Computed values

SnPtMg2 [P6_3/mmc, No. 194], (0001) surface plane, d_slab = 4.2 Å / PBEsol / surface energy 1.0 J/m²
Re2SSeTe2 [P-1, No. 2], free-standing 2D crystal, 1 ML / mBEEF / electron affinity 4.1 eV
RuY7O12 [P-1, No. 2], well-separated dopants / r2SCAN+rVV10 / net spin moment of the cell 2 μB / largest spin moment on one atom 0.878 μB
IrThSi3 [I4mm, No. 107], (100) surface plane, d_slab = 6.4 Å / r2SCAN+D3(BJ)-ATM+SOC / density of states within about 0.2 eV of the Fermi level 0.495 states/eV per atom
Al5Cu2Ag [Cm, No. 8], Ga-on-Al substitution (Ga_{Al}) (next to 3 Ag, 5 Al and 5 Cu), 1-in-15 replacement / r2SCAN / lattice constant a 8.972 Å / lattice constant b 2.843 Å / lattice constant c 9.429 Å / mean distance from the doped site to its 13 nearest neighbours 2.805 Å / change in volume per atom 0.184 %
GaZnTi [P-6m2, No. 187] / r2SCAN / volume 15 Å³ per atom
ZrRuAl [P-62m] / PET-OMat-S (machine-learned potential) / volume 17 Å³ per atom
CuIrHfSc [F-43m, No. 216] / BEEF-vdW / density of states within about 0.4 eV of the Fermi level 0.677 states/eV per atom
Ga2Ca3O6 [I4/mmm, No. 139], (101) surface plane, d_slab = 11.1 Å / LDA / ionization potential 5.4 eV
W2Ta2S7Se [Cm, No. 8] / r2SCAN (remark: doubtful: it includes the strain energy of another functional's geometry) / formation energy -1.0 eV per atom
GaZn4Pt5 [P4/mmm, No. 123], (110) surface plane, d_slab = 8.0 Å / r2SCAN+SOC / work function 4.8 eV
ordered Cd0.5Hg0.5Te [P2_1/c, No. 14], free-standing 2D crystal, 1 ML / HSE12 / calculated smallest direct gap 2.439 eV